{"formula": "Ni4TiGe", "sg": "C2/m, no. 12", "xc": "DFT (r2SCAN)", "reflectance (λ = 450 nm) [%]": 60, "reflectance (λ = 550 nm) [%]": 50, "reflectance (λ = 633 nm) [%]": 50, "reflectance (λ = 650 nm) [%]": 50}
{"formula": "Nb2IrS6", "sg": "C2/m", "xc": "r2SCAN+rVV10", "reflectance (λ = 450 nm) [%]": 38, "reflectance (λ = 550 nm) [%]": 35, "reflectance (λ = 633 nm) [%]": 31, "reflectance (λ = 650 nm) [%]": 30}
{"formula": "AuPtLa", "sg": "Pmma, no. 51", "xc": "DFT (r2SCAN)", "reflectance (λ = 450 nm) [%]": 43, "reflectance (λ = 550 nm) [%]": 41, "reflectance (λ = 633 nm) [%]": 47, "reflectance (λ = 650 nm) [%]": 49}
{"formula": "Zn4CuRh3Sr2", "sg": "P-4m2, no. 115", "xc": "DFT (r2SCAN)", "reflectance (λ = 450 nm) [%]": 52, "reflectance (λ = 550 nm) [%]": 57, "reflectance (λ = 633 nm) [%]": 59, "reflectance (λ = 650 nm) [%]": 59}